| Formula | Symmetry | Method | Result |
|---|---|---|---|
| TaTi$_4$Ba$_5$O$_{15}$ | Cmmm, orthorhombic | r²SCAN+U | net spin moment (with spin-orbit coupling) 0.96 μB per formula unit |
| SnPa$_2$S$_6$ | C2/c, monoclinic | r²SCAN+rVV10 | energy above hull 89 meV/atom; cohesive energy 5.37 eV/atom; density 5.06 g/cm³; formation energy with spin-orbit coupling -1.421 eV/atom |
| KCmSiSe4 | P21 | r²SCAN+rVV10 | nearest neighbours (Si–Se) 2.24 Å; nearest neighbours (Cm–Se) 2.95 Å; nearest neighbours (K–Se) 3.30 Å |
| A15 Mo$_3$Ge | - | r²SCAN | elastic constant (C11) 460 GPa; elastic constant (C12) 150 GPa; elastic constant (C44) 111 GPa |
| CaYNi4 | F-43m | r²SCAN | interband ε2 (3 eV) 11; interband ε2 (5 eV) 6.2 |
| GaInZnTe$_2$Se$_2$ | C2, monoclinic | r²SCAN+rVV10 | elastic constant (C11) 78.7 GPa; elastic constant (C12) 30.2 GPa; elastic constant (C13) 13.3 GPa; elastic constant (C22) 52.6 GPa; elastic constant (C23) 31.2 GPa; elastic constant (C33) 61.8 GPa |
| GaRu$_2$La$_5$ | I4/mcm, tetragonal | r²SCAN | width of hyperbolic range 0.00 eV; mean interband ε2 from 800 to 2500 nm 48 |
| Sn$_4$Zn$_3$Ba$_2$Ge | P$\bar{4}$m2, tetragonal | r²SCAN | plasma frequency 4.74 eV; rms Fermi velocity 9.62 ×10⁵ m/s; resistivity times mean free path 24.6 ×10⁻¹⁶ Ω m²; lowest plasma frequency 0.88 eV; highest plasma frequency 5.77 eV; resistivity times mean free path along best axis 16.9 ×10⁻¹⁶ Ω m² |